compound & functional & remark & result \\
\hline
trigonal GeO$_{2}$ (10$\bar{1}$0)/orthorhombic BaSiN$_{2}$ (010) heterointerface & r²SCAN+rVV10 with HSE06 band edges & - & valence offset (film less substrate) -3.95 eV; conduction offset (film less substrate) -2.65 eV \\
Nb$_{2}$CS$_{2}$/single-layer SnSe$_{2}$ contact & r²SCAN+rVV10 & - & unrelaxed work of separation 0.266 J/m²; spacing 3.329 Å; work function of the contact 5.805 eV; change of vacuum level on adding the sheet -0.123 eV \\
Zn$_{0.6875}$Cd$_{0.3125}$Se/ZnS$_{0.125}$Se$_{0.875}$ heterostructure (substrate: GaAs(001)) & HSE06 with spin–orbit coupling & - & electron barrier from the first layer into the second 0.361 eV; hole barrier from the first layer into the second 0.111 eV; theoretical first layer's gap 1.890 eV; theoretical second layer's gap 2.362 eV \\
film of W (110) on LiNbO$_{3}$ (11$\bar{2}$0) & r²SCAN+rVV10 & this method failed a lab check: a work of adhesion's change between two substrates & work of separation 2.08 J/m²; work of adhesion (at most twice the metal's surface energy) 2.08 J/m²; contact angle 118 degrees \\
cubic NaBr (110)/orthorhombic GdAlO$_{3}$ (100) heterointerface & r²SCAN+rVV10 with HSE06 band edges & 4f levels left out & valence offset (film less substrate) 0.74 eV; conduction offset (film less substrate) -0.75 eV \\
cubic Fe (100) with an orthorhombic PbZrO$_{3}$ (001) (distorted by relaxation) overlayer & r²SCAN+rVV10 & this method missed its lab check & static permittivity of the film's bulk crystal along the normal 89.1; electronic permittivity of the film's bulk crystal along the normal 5.72 \\
HfRh on Si(110) & DFT (r2SCAN) & - & interface energy -0.03 J/m² \\
TiSi$_{2}$ (021) [Cmcm]/trigonal HfS$_{2}$ (0001) & r²SCAN+rVV10 with HSE06 band edges & this method failed a lab check: a barrier's change between two metals on one substrate & electron barrier 0.27 eV; hole barrier 1.57 eV \\
Td-WTe$_{2}$ (001)/tetragonal Y$_{2}$Ge$_{2}$O$_{7}$ (100) & r²SCAN+rVV10 with HSE06 band edges & this method failed a lab check: a barrier's change between two metals on one substrate & electron barrier 1.39 eV; hole barrier 4.44 eV \\
tetragonal Ag$_{2}$BaGeS$_{4}$ (001) with a cubic TiC (100) overlayer & r²SCAN+rVV10 & this method failed a lab check: work of separation & work of separation 0.70 J/m² \\
film of Cu (001) on CaO (110) & r²SCAN+rVV10 with HSE06 band edges & - & electron barrier 2.15 eV \\
film of Na (110) on LaAlO$_{3}$ (10$\bar{1}$0) & r²SCAN+rVV10 with HSE06 band edges & - & electron barrier 0.72 eV \\
hexagonal SrAg$_{5}$ (10$\bar{1}$0)/orthorhombic GeS (100) & r²SCAN+rVV10 with HSE06 band edges & this method failed a lab check: a barrier's change between two metals on one substrate & electron barrier 0.52 eV; hole barrier 1.17 eV \\
MgAl$_{2}$Se$_{4}$/HfNI vdW heterojunction & HSE06 with r²SCAN's spin-orbit shift & - & theoretical lower sheet's gap 1.367 eV; theoretical upper sheet's gap 2.101 eV \\
hexagonal MoN (10$\bar{1}$0)/monoclinic Ba$_{2}$ZnO$_{3}$ (001) & r²SCAN+rVV10 with HSE06 band edges & this method failed a lab check: a barrier's change between two metals on one substrate & electron barrier 1.25 eV; hole barrier 3.22 eV \\
bilayer Ta2Se3 & r²SCAN+rVV10 & - & normal stiffness 63.4 GPa/nm; shear stiffness 14.6 GPa/nm; gap between the layers' outermost nuclei 2.082 Å \\